Calculated properties

crystal; system; functional; remark; log10(rate on oxidised Cu / rate on SiO₂) at 150 °C; log10(rate on oxidised Cu / rate on SiO₂) at 250 °C
Cu2O(100) with 5.6 bridging OH per nm² (a model of copper's native oxide) versus amorphous SiO2 with 4.1 OH per nm²; "initial uptake of HfCl4 after the inhibitor (dimethylamino)trimethylsilane (100 Pa; a layer with a one-molecule gap in each cell wherever it stays), precursor at 10 Pa"; transition-state theory on optB88-vdW//r²SCAN+rVV10 (no better than guessing on published processes); "r2SCAN+rVV10 missed its lab check on sticking probabilities; first steps on ideal surfaces, not a film's selectivity; one patch of a glass that a learned potential made; the slab has a lower form; this approach missed its lab check on selectivity; uptake on SiO2 may be too high"; 0.4; 0.5